Zn2STe [R3m], -0.8% biaxial strain in the (0001) plane by PET-OMAD-S (machine-learned potential) -> energy relative to the unstrained cell 1.149 meV/atom, mean in-plane stress, positive in tension -0.933 GPa
Cu1 Ir1 Ni1 Ru1 [Pmm2, No. 25], -1.5% uniaxial strain along [100] by PET-OMat-S (machine-learned potential) -> energy relative to the unstrained cell 3.158 meV/atom, uniaxial stress, positive in tension -5.339 GPa
NiFe [P-6m2], -2.4% uniaxial strain along [1-100] by EAM (force field) -> energy relative to the unstrained cell 1.776 meV/atom, uniaxial stress, positive in tension -1.699 GPa
Sc2O2S [P63/mmc], +1.5% uniaxial strain along [1-100], other dimensions held by PET-OMAD-S (machine-learned potential) -> energy relative to the unstrained cell 2.088 meV/atom, uniaxial stress, positive in tension 3.306 GPa
rubidium chloride (RbCl) [Pm-3m, No. 221], +3.6% uniaxial strain along [110] by PBE -> energy relative to the unstrained cell 1.842 meV/atom, uniaxial stress, positive in tension 0.504 GPa
Ga1 In1 Se2 [I222, No. 23], +0.75% biaxial strain in the (001) plane by PBEsol -> energy relative to the unstrained cell 0.531 meV/atom, mean in-plane stress, positive in tension 0.530 GPa
Mo1 N2 W1 [P3m1, No. 156], +0.75% biaxial strain in the (11-20) plane by SevenNet-0 (machine-learned potential) -> energy relative to the unstrained cell 1.760 meV/atom, mean in-plane stress, positive in tension 3.168 GPa
In1 N2 Sc1 [R-3m, No. 166], -1.2% uniaxial strain along [1-100] by PET-MAD-S 1.6+D3(BJ) (machine-learned potential) -> energy relative to the unstrained cell 1.846 meV/atom, uniaxial stress, positive in tension -4.203 GPa
Ge1 Si1 [P-6m2, No. 187], +2.4% biaxial strain in the (10-10) plane by Tersoff (force field) -> energy relative to the unstrained cell 13.41 meV/atom, mean in-plane stress, positive in tension 4.068 GPa
orthorhombic tridymite (SiO2) [C2221], +3% biaxial strain in the (100) plane by BKS (force field) -> energy relative to the unstrained cell 7.669 meV/atom, mean in-plane stress, positive in tension 2.891 GPa
Ge2 Pb1 Sn1 [P-4m2, No. 115], -0.5% biaxial strain in the (110) plane by PBEsol -> energy relative to the unstrained cell 0.381 meV/atom, mean in-plane stress, positive in tension -0.363 GPa
pyrite-type CdS2, +3% uniaxial strain along [111], other dimensions held by PBEsol -> energy relative to the unstrained cell 5.249 meV/atom, uniaxial stress, positive in tension 2.933 GPa